Formula & Space group & Case & Theory & Remark & Result \\
\hline
the third transition state in the aqueous cleavage of the Ge-Ge bond of GeH2(GeH3)-GeH3 (a cluster model of germanium) by F⁻ with NH4⁺ & - & 3 further explicit waters, etchant at 1 mol/L, its parts already together, direct path with no adduct; at this point: H transfer & B3LYP-D4/C-PCM & - & distance between the central Ge and the leaving Ge 4.374 Å; abs(ν$_{imag}$) 1361 cm-1 \\
($\bar{1}$11)-oriented monoclinic HfO$_{2}$ after surface hydroxylation (2.3 × 10¹⁴ terminal and 2.3 × 10¹⁴ bridging OH groups/cm²) & - & C atom (in C7H11HfN; bonded to H, 2 C and Hf; one of 5 alike) of the adsorbed product of the step O-H* + O-Hf(C5H5)(NMe2)2* → (O)2Hf(C5H5)(NMe2)* + HNMe2 (earlier: HfCp(NMe2)3 binds at O-H and loses NMe2 as HNMe2), adsorbate coverage of 0.76 per nm² & r²SCAN on r²SCAN+rVV10 geometries & the product may have lower forms & ground-state partial charge on C from Bader analysis -0.08 e; Bader charge of C with the core hole (hole charge included) -1.27 e; increase in the adsorbate's Bader electron population with the core hole (an overestimate of the charge transfer) 0.19; spread of the C 1s initial-state shifts across like atoms (highest minus lowest) 0.23 eV \\
amorphous InGaZnO4 (cooled at 3 K/ps) & - & O atom (bonded to 2 Ga and 1 Zn; to 2 In, 1 Ga and 1 Zn without the defect; 1.83 Å from the defect) at an O vacancy holding one H (charge -1; as H on metal; the missing O was bonded to 1 In, 1 Ga and 2 Zn; nearest metals Zn at 1.6 Å, Zn at 1.9 Å, Ga at 2.2 Å, In at 2.6 Å and Ga at 3.0 Å) & r²SCAN & such values missed their lab check; a learned potential made the glass; metals trap two of the electrons, and in HSE06 such forms are almost never as stable as charge +1; the sign means little, as η is near 1 & ¹⁷O C_Q 2.98 MHz; quadrupole asymmetry parameter η 0.90 \\
intermediate of the gas-phase ligand exchange InCp + AlH3 → InH + AlH2Cp & - & singlet spin state, old bonds retained alongside the new & ωB97X-D3(BJ) & - & Al-C internuclear distance for the bond formed in going from reactants to products 2.06 Å; Mayer bond index of the Al-C bond that the reaction creates 0.99 \\
the gas-phase reaction Al(CH3CH(CH3)O)(N(CH3)2)2 → AlH(CH3CH(CH3)O)(N(CH3)2) + CH3NCH2 & - & - & transition-state theory on PBE0-D3(BJ) with Lindemann falloff & the same calculation in ωB97M-V missed its lab check on main-group rates; the saddle lies below the separated products & common logarithm of the gas-phase rate coefficient in s⁻¹ at 300 °C, N$_{2}$ pressure 100 Pa -2.5 \\
gas-phase dissociative ionization e⁻ + Ti(NMe2)2 → Ti(NMe2) + NMe2⁺ + 2 e⁻ & - & - & PBE0-D3(BJ)//ωB97X-D3(BJ) & not checked against measurements; a ground state's spin is unsure; the ion is taken intact, though it has a lower isomer & 0 K thermochemical threshold energy 12.12 eV \\
iridium adatom on the (100) face of fcc iridium & - & in a larger supercell of 175 lattice sites, no surface reconstruction & GGA-PBEsol & not checked against measurements & bulk-referenced formation energy 0.96 eV \\
gaseous SFBr⁻ & - & doublet, anion of: bromofluorosulfur & ωB97X-D3(BJ) & - & stockholder (Hirshfeld) charge on S -0.17 e; stockholder (Hirshfeld) charge on F -0.28 e; stockholder (Hirshfeld) charge on Br -0.55 e; Hirshfeld spin population ρ$_{spin}$(S) 0.73; Hirshfeld spin population ρ$_{spin}$(F) 0.10; Hirshfeld spin population ρ$_{spin}$(Br) 0.17 \\
alpha-cristobalite SiO$_{2}$ (101) surface, single silanol coverage 4.9 /nm² & - & reaction O-HfBr3* + H2O + H2O → O-HfBr2(OH)* + HBr + H2O (co-reactant's ligand exchange; following O-H* + HfBr4 → O-HfBr3* + HBr; the grafted Hf is bonded to one O and one OH of the surface), 1.63 nm² surface cell & rev-vdW-DF2//r²SCAN+rVV10 & not checked against measurements & ΔE$_{coads}$, both molecules before reaction, negative means bound -1.68 eV; energy of reaction between isolated reactants and isolated products 0.18 eV \\
the reaction HCOOH* → HCO* + OH* on Rh(111) precovered with 3.0 CH2CHCH2 per nm² & - & 1.01 nm² cell & harmonic transition-state theory on r²SCAN+rVV10//rev-vdW-DF2 & the same calculation in rev-vdW-DF2 missed its lab check on clean surfaces' barriers; the slab's lower magnetic state isn't used & log10(k$_{f}$/s⁻¹) at 200 °C 10.9; log10(k$_{f}$/s⁻¹) at 300 °C 11.2; log10(k$_{f}$/s⁻¹) at 400 °C 11.4; log10 k$_{b}$ (s⁻¹ per site, unit coverages) at 300 °C 7.6 \\
carbon (C) & Fd$\bar{3}$m & ordered alloy with Sn substituting for 1 of 16 C atoms, electrically neutral F$\bar{4}$3m cell of C$_{15}$Sn, tensile test along [111], fully relaxed apart from the imposed strain & RPBE & not checked against measurements; earlier instabilities weren't tested & tensile σ$_{ideal}$ (first true-stress peak) 14.5 GPa; nominal tensile strain at the stress maximum 5.0 % \\
reaction Ru(CH2CHCHCH2)(PhEt)* → Ru(cyclo[C(CHCH3)CHCHCHCHCH])(CH2CHCHCH2)* + H* on Ru(0001) precovered with 7.5 H per nm² & - & 1.59 nm² cell, PhEt: ethylbenzene & RPBE//rev-vdW-DF2 & - & activation energy (E$_{a}$) relative to the adsorbed reactant state 0.59 eV; energy of the activated complex relative to the reactant in the gas phase 0.35 eV; transition-state energy relative to that on the clean surface, both referenced to the gas phase 0.19 eV \\
the gas-phase dissociation Ru(allyl)I(CO)3⁺ → RuI(CO)3⁺ + allyl & - & - & ωB97M-V//ωB97X-D3(BJ) & not checked against measurements & E$_{diss}$ at 0 K 2.53 eV \\
wurtzite AlN with Mg on 12.5% of the cation sites and Hf on 12.5% of the cation sites & - & stress-free, one quasi-random Al36Mg6Hf6N48 cell & r²SCAN+rVV10 & - & density ρ 4.441 g/cm3; effective polar phonon frequency for E ⊥ c 627 cm-1; effective polar phonon frequency along the c axis 506 cm-1 \\
amorphous In-Zn oxide (In:Zn = 1:3) & - & Zn atom (neighbours O at 1.98, 1.98 and 2.06 Å; H at 1.64 Å; nearest metal Zn at 2.88 Å; 1.64 Å from the defect) at an O vacancy holding two H (charge 0; as two H on metals; the missing O was bonded to 1 In and 3 Zn; nearest metals Zn at 2.1 Å, Zn at 2.1 Å, Zn at 2.3 Å, In at 2.3 Å and Zn at 3.2 Å) & r²SCAN & not checked against measurements; a learned potential made the glass; with the core hole its sign may differ & initial-state Zn 1s core-level shift (CLS) from the mean Zn binding energy in the defect-free film 0.66 eV; initial-state contribution to the Zn 1s binding energy shift, referenced to the same atom with no defect present 0.54 eV \\
gas-phase dissociative ionization e⁻ + MoCp2(OH) → MoCp(OH) + Cp⁺ + 2 e⁻ & - & - & B2GP-PLYP-D3(BJ)//ωB97X-D3(BJ) & not checked against measurements & 0 K thermochemical threshold energy 11.59 eV \\
β-silicon nitride & - & $\mathrm{Mn_{Si}}$ center, spin magnetic moments of 3 and 4 μB in charge states 0 and -1, respectively & r²SCAN & such energies were too low in their lab check & vertical photoluminescence energy for electron capture at charge 0 2.84 eV; vertical excitation energy from the defect level to the CBM, initial charge state -1 4.32 eV; vertical transition energy for radiative hole capture, initial charge state -1 0.67 eV; vertical photoionisation energy for hole release from charge state 0 2.15 eV \\
gaseous InMe2(NMe2) & - & name: (dimethylamido)dimethylindium & ωB97M-V//ωB97X-D3(BJ) & - & root-mean-square orbital radius r$_{rms}$ of the excess electron (relaxed anion) 2.4 Å \\
Sc–O bond cleavage in Sc(OH)$_{2}$(H$_{2}$O)-OSc(OH)$_{2}$(H$_{2}$O) (a cluster model of Sc$_{2}$O$_{3}$) by HF together with H$_{3}$O⁺ in aqueous solution & - & route starting with metal binding of the new group, in 1 M pre-associated etchant with 3 extra explicit solvent waters & r²SCAN-D4/SMD//B3LYP-D4 & this method missed its lab check; includes the metal's uptake of water; the metal may hold too few waters; forms with a further bridge, which can be much lower, were left out & Gibbs energy change ΔG for forming the prereaction complex from the separated reactants at 25 °C -139.2 kJ mol⁻¹; ΔG‡(TS1) vs. separated reactants (Sc–F formation, 25 °C) -100.7 kJ mol⁻¹; G(intermediate) − G(separated reactants) at 25 °C (bond intact, new non-aqua ligand on the metal) -172.7 kJ mol⁻¹; Gibbs free energy change ΔG on going from the separated reactants to the second TS (Sc–O scission) at 25 °C -122.0 kJ mol⁻¹; Gibbs free energy change from the separated reactants to the product complex at 25 °C -134.5 kJ mol⁻¹ \\
interstitial fluorine in amorphous gallium zinc oxide (Ga:Zn = 1:5) & - & charge state -1, fluoride ion, bond lengths F–Ga 1.89 Å and F–Zn 2.01 Å & r²SCAN & a learned potential made the glass & highest harmonic wavenumber of the defect with the host atoms frozen 455 cm-1; net atomic charge of that F from Bader analysis -0.80 e \\
gas-phase reaction Ru(CH3)Cp(CO)2 → Ru(CH3)(CO)2 + Cp & - & - & optB88-vdW//PBE0-D3(BJ) & not checked against measurements & enthalpy change for the reaction at 298 K 406.5 kJ mol⁻¹ \\
PF$_{3}$⁻ + Ni(CO)$_{2}$ fragmentation channel in DEA to gaseous Ni(CO)$_{2}$(PF$_{3}$) & - & - & PBE0-D3(BJ)//ωB97X-D3(BJ) & not checked against measurements & 0 K thermochemical threshold energy 1.53 eV \\
F_Mo defect 2.4 Å beneath the Si-terminated (110) surface of Mo$_{3}$Si & - & - & rev-vdW-DF2 & - & z(F) − z(top atoms of clean surface) -2.12 Å; off-site displacement of F 0.27 Å; r(F–nearest Si) 1.85 Å; r(F–nearest Mo) 2.18 Å; partial charge on F from Bader analysis -0.88 e; maximum host-atom displacement 0.46 Å \\
polar orthorhombic (Pca21) Hf$_{0.5}$Zr$_{0.5}$O$_{2}$ with Al on 6.25% of the cation sites and compensating vacancies on 1.56% of the O sites & - & film orientation (001), biaxial strain 0%, one Hf$_{15}$Zr$_{15}$Al$_{2}$O$_{63}$ SQS, switching path: uniform, via tetragonal & LDA & the same calculation in r2SCAN+rVV10 missed its lab check; the tetragonal structure is distorted; real films switch at far lower fields & intrinsic coercive field for forward switching, from the steepest slope of the energy path 8.4 MV/cm; E$_{c}$,int from the path's maximum slope, backward direction 5.6 MV/cm \\